crystal  space group  system  method  remark  result
c-Si  -  gold-indium pair (Au_Si–In_Si), ground-state configuration in each charge state  DFT-HSE06  the spin is unsure  thermodynamic transition level ε(+1/0) relative to the valence band maximum at a hydrostatic volumetric strain of -1.5% 0.225 eV; thermodynamic transition level ε(+1/0) relative to the valence band maximum at a hydrostatic volumetric strain of +1.5% 0.218 eV; defect level (+1/0) above E_v with -2% biaxial strain in the (001) plane, in the energetically preferred orientation 0.216 eV; defect level (+1/0) above E_v with +2% biaxial strain in the (001) plane, in the energetically preferred orientation 0.110 eV; thermodynamic transition level (+1/0) relative to the valence band maximum, uniaxial stress along [110] giving -1% strain, energetically preferred orientation 0.151 eV; thermodynamic transition level (+1/0) relative to the valence band maximum, uniaxial stress along [110] giving +1% strain, energetically preferred orientation 0.219 eV
the gas-phase ligand exchange TaH3Br2 + BH3 → TaH4Br + BH2Br  -  -  ωB97X-D3(BJ)  -  change in entropy from reactants to products at 298 K and 1 bar 18.3 J/(mol K); ΣZPE(products) − ΣZPE(reactants) -4.7 kJ/mol
amorphous In-Ga oxide (In:Ga = 1:2)  -  48 Ga atoms, defect-free, quenched sample 5  DFT-r2SCAN  not checked against measurements; a learned potential made the glass  Ga 1s XPS binding energy shift from the all-Ga average (initial-state approximation, mean of the 21 sites coordinated to 4 O) 0.02 eV; Ga 1s XPS binding energy shift from the all-Ga average (initial-state approximation, mean of the 27 sites coordinated to 5 O) -0.02 eV
reaction Mo(CH2CHCH2)Cp(CO)2* → Mo(CH2CHCH2)Cp(CO)* + CO* on Mo(321) precovered with 10.8 O per nm²  -  in-plane cell area 1.67 nm²  optB88-vdW//rev-vdW-DF2  the same calculation in rev-vdW-DF2 missed its lab check on clean surfaces' barriers; the barrier may be far too high, as the path may not begin at the reactant's lowest pose; the saddle has no imaginary mode on a rigid slab; the clean surface was searched harder than the layer; it binds differently on the clean surface  transition-state energy relative to that on the clean surface, both referenced to the gas phase 5.35 eV
(101) face of alpha-cristobalite SiO2 carrying 4.9 hydroxyls per square nanometre as single silanols  -  Cu atom (in CHCuO2; bonded to 2 O and C, and to 2 O of the surface) of the adsorbed product of the step O-Cu(hfac)* + HCOOH → O-Cu(O2CH)* + Hhfac (earlier: Cu(hfac)2 binds at O-H and loses hfac as Hhfac), coverage 0.61 × 10¹⁴ cm⁻²  r2SCAN on r2SCAN+rVV10 geometries  the product may have lower forms; less sure, as electrons probably drifted into a level that the hole pulls down  net Bader charge of the core-ionized copper atom, core-hole charge included 1.44 e; spin moment on the copper atom in the core-hole final state 0.04 μ_B; Bader electrons gained by the adsorbate upon core-hole creation (overestimates the charge transfer) 0.42
Ag  Fm-3m  S on Ag's site at the coherent twin boundary on (111)  r2SCAN (VASP)  not checked against measurements  segregation energy at the site closest to the fault plane (negative = bound) -0.024 eV
Ag(001)/P4mm-PbTiO3(001)/Ag(001) junction in short circuit  -  16 cation planes, TiO2-terminated bottom and PbO-terminated top, fcc Ag electrodes strained to the film, abrupt single-domain model, P up after spontaneous switching from P down, planes numbered from the bottom interface  r2SCAN+rVV10  not checked against measurements; the electrode is strained by up to 5.0%  Bader charge averaged over the cations in cation plane 1 2.24 e; Bader charge averaged over the cations in cation plane 2 1.44 e; Bader charge averaged over the cations in cation plane 3 2.30 e; Bader charge averaged over the cations in cation plane 4 1.43 e; Bader charge averaged over the cations in cation plane 5 2.30 e; Bader charge averaged over the cations in cation plane 6 1.43 e
rutile SnO2  -  fluorine-indium pair (F_O–In_Sn), charge +1, spin 1/2, about Cs symmetry, nucleus: Sn with 6 O at 2.05 to 2.08 Å, 4.87 Å from the atom with the most spin, mean of 2 alike  PBEsol on HSE06 geometries  the isotropic part lacks core polarization  a_iso(¹¹⁹Sn) 21.0 MHz; A_dip(¹¹⁹Sn) (A∥ = A_iso + 2A_dip) -0.35 MHz